Simulation summary

| compound | case | functional | remark | oxygen-17 quadrupolar coupling C_Q [MHz] |
|---|---|---|---|---|
| low-density a-InGaZnO₄ (ρ = 5.53 g/cm³) | O atom (bonded to 1 Ga and 3 Zn; 3.10 Å from the defect) at interstitial H (charge -1; as a hydroxyl; nearest metals Zn at 2.3 Å, Zn at 2.4 Å, Ga at 3.0 Å, In at 3.0 Å and Zn at 3.0 Å) | HSE06 on r2SCAN geometries | such values missed their lab check; a learned potential made the glass; metals trap two of the electrons, and in HSE06 such forms are almost never as stable as charge +1; includes a lasting rearrangement of the glass | 3.20 |